First-principles data

SrIr₂O₆ (P3̄1m), applied [112̄0]–[11̄00] shear of +3.6%
functional: PBEsol
mean distance to the closest neighbouring atom: 2.007 angstrom
shortest Ir–neighbor distance in the first coordination shell: 1.942 angstrom
longest Ir bond length in the first coordination shell: 1.957 angstrom

HgB2C8N8 (P-3m1), +3% biaxial strain in the (0001) plane, other dimensions held
functional: HSE06+D3
mean distance to the closest neighbouring atom: 1.262 angstrom
shortest N–neighbor distance in the first coordination shell: 1.150 angstrom
longest N bond length in the first coordination shell: 1.153 angstrom

AlAsSiSe (P3m1), +2% uniaxial strain along [11-20], other dimensions held
functional: HSE06+D3
mean distance to the closest neighbouring atom: 2.409 angstrom
shortest Al–neighbor distance in the first coordination shell: 2.423 angstrom
longest Al bond length in the first coordination shell: 2.434 angstrom

Ca2CuO3 (Immm), -3% uniaxial strain along [100], other dimensions held
functional: r2SCAN
mean distance to the closest neighbouring atom: 2.045 angstrom
shortest Cu–neighbor distance in the first coordination shell: 1.892 angstrom
longest Cu bond length in the first coordination shell: 1.934 angstrom